Q: What does r²SCAN give for the (10-11) surface of beta-USi2 [P6/mmm]?
A: The work function φ is 4.04 eV.
As measured, USi2 (phase not stated) has a work function of 3 eV (thermionic emission).

Q: What does r²SCAN give for the (100) surface of Ti4N5 [I4/m]?
A: The work function φ is 4.30 eV.

Q: What does r²SCAN give for the (110) surface of EuRuB4 [Pbam]?
A: The work function φ is 2.95 eV.

Q: What does r²SCAN give for a (131)-oriented surface of Tl₂In [Cmmm]?
A: The work function φ is 3.73 eV.

Q: What does r²SCAN give for a (110)-oriented surface of Th₃Ni₃Sn₄ [I4̄3d] (NM calculation)?
A: The work function φ is 3.85 eV.

Task: estimate the r²SCAN result for a (001)-oriented surface of Ca₂LaRh [Cmcm].
Answer: work function φ 2.57 eV

Q: What does r²SCAN give for a (001)-oriented surface of Sr₄Zn [I4/mmm]?
A: The work function φ is 2.86 eV.

Task: estimate the r2SCAN+rVV10 result for a (210)-oriented surface of Sc₂SbS [Pnma].
Answer: work function φ 3.57 eV

Task: estimate the r²SCAN result for a (311)-oriented surface of Sc₆Mg₂N [Fm3̄m].
Answer: work function φ 3.26 eV

Task: estimate the r²SCAN result for a (110)-oriented surface of anti-rutile dititanium nitride.
Answer: work function φ 3.59 eV

Q: What does r2SCAN+rVV10 give for a (101)-oriented surface of TaNbB [Cmcm]?
A: The work function φ is 4.55 eV.

Q: What does r²SCAN give for the (100) surface of Pt6Si5 [P21/m]?
A: The work function φ is 4.60 eV.

Task: estimate the r²SCAN result for a (110)-oriented surface of Sc₃Bi₂Te [I4/mmm].
Answer: work function φ 3.63 eV

Q: What does r²SCAN give for a (121)-oriented surface of Ba₃Cu₄As₄ [Immm]?
A: The work function φ is 3.05 eV.

Task: estimate the r²SCAN result for a (110)-oriented surface of ScMo₂O₆ [P4₂/mnm].
Answer: work function φ 4.62 eV

Q: What does r²SCAN give for a (001)-oriented surface of β-tin?
A: The work function φ is 4.18 eV.
Experimentally, Sn (I41/amd) has a work function of 4.38 eV (average of many determinations).

Task: estimate the r2SCAN+rVV10 result for the (11-26) surface of Nb2VB6 [P6/mmm].
Answer: work function φ 4.47 eV

Task: estimate the r²SCAN result for a (112̄0)-oriented surface of NbMo₆ [R3̄m].
Answer: work function φ 4.48 eV

Q: What does r2SCAN+D4 give for the (0001) surface of Zr5As2Te4 [R-3m]?
A: The work function φ is 5.16 eV.

Q: What does r²SCAN give for the (001) surface of BaPd4Bi2 [I4/mcm]?
A: The work function φ is 3.87 eV.

Task: estimate the r²SCAN result for a (010)-oriented surface of Sc₄GaO [Cmcm].
Answer: work function φ 2.65 eV

Q: What does r²SCAN give for a (100)-oriented surface of Ca (calcium) [Im3̄m]?
A: The work function φ is 2.79 eV.
In the lab, Ca (Fm-3m) shows a work function of 2.9 eV (approximate).

Task: estimate the r2SCAN+rVV10 result for a (121)-oriented surface of La₄Bi₃Se [P2/c].
Answer: work function φ 3.28 eV

Q: What does r²SCAN give for a (130)-oriented surface of Hf₄N₅ [I4/m]?
A: The work function φ is 2.62 eV.